First-principles data

r2SCAN meta-GGA run on Rh3Ni in Pm-3m (remark: doubtful) finished: mean Fermi velocity = 4.727 10⁵ m/s
DFT (PBEsol) run on F2 Tl1 V1 in R-3m (remark: doubtful) finished: mean Fermi velocity = 7.944 10⁵ m/s
r2SCAN meta-GGA run on Ba2SrPd in Immm (remark: doubtful) finished: mean Fermi velocity = 2.931 10⁵ m/s
vdW-DF-cx run on Au1 Bi1 Sn1 in F-43m finished: mean Fermi velocity = 7.653 10⁵ m/s